{"formula": "TlSrF5", "sg": "C2/c", "xc": "r2SCAN+rVV10", "crystal density [g/cm^3]": 6.96, "signed distance to the hull of all other phases (positive above) [meV per atom]": -1, "cohesion energy [eV/atom]": 4.31}
{"formula": "MgAl2Se2S2", "sg": "R-3m", "xc": "r2SCAN+rVV10", "magnetization M [Bohr magnetons per atom]": 0.00}
{"formula": "Ra2PdAu", "sg": "Fm-3m", "xc": "r2SCAN meta-GGA", "crystal density [g/cm^3]": 9.52, "signed distance to the hull of all other phases (positive above) [meV per atom]": 65, "cohesion energy [eV/atom]": 3.15, "D(EF) [per eV per atom]": 0.47}
{"formula": "Be4GaSbTe4", "sg": "Imm2", "xc": "r2SCAN+rVV10", "magnetization M [Bohr magnetons per atom]": 0.00}
{"formula": "Na8(O2)(PO4)2", "sg": "P-1", "xc": "r2SCAN meta-GGA", "formation energy [eV/atom]": -2.11}
{"formula": "Hf7Rh8Hg3Cd2 (001) surface", "sg": "P4/mmm", "case": "same facet, different termination", "xc": "r2SCAN+rVV10", "surface formation energy [J m⁻²]": 0.65}
{"formula": "Ni3B", "sg": "I-4", "xc": "r2SCAN meta-GGA", "magnetization M [Bohr magnetons per atom]": 0.00}
{"formula": "Ca3O2(OH)2", "sg": "R-3m", "xc": "an optimally tuned hybrid (PBE-based)", "min. direct gap minus Eg (optimally tuned hybrid DFT) [eV]": 0.00, "tuned fraction of short-range exact exchange [%]": 28.4, "quadratic spread of the Wannier function used to tune the functional [Å²]": 1.21}
{"formula": "AlSb, doped with 10^18.8 cm⁻³ Zn, grown at 800 °C with anion share 0.9 and 10^−1 bar of hydrogen, annealed at 400 °C", "xc": "HSE (33% exact exchange) with PBEsol spin-orbit shift", "acceptor ionization energy [eV]": 0.0337}
{"formula": "CaYNi4", "sg": "F-43m", "xc": "GGA-PBE", "crystal density [g/cm^3]": 6.51, "signed distance to the hull of all other phases (positive above) [meV per atom]": 7, "cohesion energy [eV/atom]": 4.50, "D(EF) [per eV per atom]": 1.12}
{"formula": "HgZnO2", "sg": "R-3m", "xc": "HSE06 hybrid DFT", "theoretical minimum vertical gap between the valence and conduction bands [eV]": 2.31}
{"formula": "Hg2SCl2", "sg": "I-42d", "xc": "r2SCAN meta-GGA", "formation energy [eV/atom]": -0.55}
{"formula": "GaN: GaN with 1 F, 1 O and 2 H added, and 1 Ga and 1 N removed, in charge state −1, structure c59cad", "xc": "r2SCAN meta-GGA", "energy referenced to the starting point [eV]": -7.11}
{"formula": "Y2Ni2Br", "sg": "P6_3/mmc", "xc": "GGA-PBEsol", "crystal density [g/cm^3]": 5.92, "D(EF) [per eV per atom]": 0.83}
{"formula": "ZnTe, doped with 10^17.65 cm⁻³ P, grown at 450 °C with anion share 0.35", "xc": "HSE (33% exact exchange) defect and phase energies in mass action", "dopant supersaturation [eV]": -0.0401}
{"formula": "RbLaSe2", "sg": "R-3m", "xc": "r2SCAN+rVV10", "formation energy [eV/atom]": -2.09}
{"formula": "Cs2Cd2O3", "sg": "P21/m", "case": "(11-1) surface", "xc": "r2SCAN+rVV10", "surface formation energy [J m⁻²]": 0.55}
{"formula": "K2H7F9", "sg": "P1", "xc": "HSE06 hybrid DFT", "theoretical minimum vertical gap between the valence and conduction bands [eV]": 9.41}
{"formula": "MgPdAu4Zn4", "sg": "R-3m", "xc": "r2SCAN meta-GGA", "formation energy [eV/atom]": -0.37}
{"formula": "B(CHMe2)Cl2 reacting at 150 °C", "xc": "Our DFT code (PBE-D3)", "oxide-surface reaction energy [eV]": -0.51, "log10 of the selectivity toward oxide": -3.93, "log10 of the dose required to coat the hole (Pa·s)": 1.33, "log10 of the fractional coverage θ on the less reactive surface": -1.92}
{"formula": "CaThN2", "sg": "I4_1/amd", "xc": "r2SCAN meta-GGA", "magnetization M [Bohr magnetons per atom]": 0.00}
{"formula": "tetrarooseveltite (BiAsO4)", "xc": "r2SCAN+D4, averaged at 300 K", "average effective mass of holes [m0]": 1.26}
{"formula": "chalcopyrite CuAlS2", "xc": "the study of doping limits (r2SCAN, against HSE06's band edges)", "p-type pinning energy relative to the VBM [eV]": -0.28, "n-type Fermi-level pinning position below the conduction band edge [eV]": 1.48}
{"formula": "AcAuAl", "sg": "Pnma", "xc": "r2SCAN meta-GGA", "formation energy [eV/atom]": -0.71}
{"formula": "Ag Σ5(310) GB + B + C", "xc": "VASP (PBEsol)", "specific grain-boundary energy [J m⁻²]": -1.16, "work of separation per unit area [J m⁻²]": 1.64, "GB expansion [Å]": 0.722}
{"formula": "MoGaAl4", "sg": "C222_1", "case": "ion: H, by: interstitial, directions: 1", "xc": "a learned potential (on structures that it relaxed and DFT didn't)", "ML-potential diffusion barrier for interstitial hydrogen along the most favourable path [eV]": 0.55}
{"formula": "Al2TeSe2", "sg": "I4_1md", "xc": "r2SCAN+rVV10", "magnetization M [Bohr magnetons per atom]": 0.00}
{"formula": "F on a 3-fold site in a 2.1 nm HfO2 film over a 1.6 nm SiO2 interfacial layer with a +0.25 V dipole layer", "xc": "HSE06 trap levels in multiphonon rate equations with Poisson's equation", "common logarithm of the drift in threshold voltage in mV": -0.622}
{"formula": "NaSbCl2F4", "sg": "P-1", "xc": "r2SCAN+rVV10", "theoretical minimum vertical gap between the valence and conduction bands [eV]": 4.17}
{"formula": "cubic K2SiF6", "xc": "r2SCAN+U ΔSCF", "energy distance of the 5d state of divalent europium below the bottom of the conduction band [eV]": 1.27}
{"formula": "Co2FeGe", "sg": "Fm-3m", "xc": "DFT-LDA", "crystal density [g/cm^3]": 9.42, "D(EF) [per eV per atom]": 1.47}
{"formula": "SiO2: α-quartz with 1 O and 3 H added, and 1 Si removed, structure 8a97ce", "xc": "Our DFT code (PBEsol)", "energy referenced to the starting point [eV]": -11.55}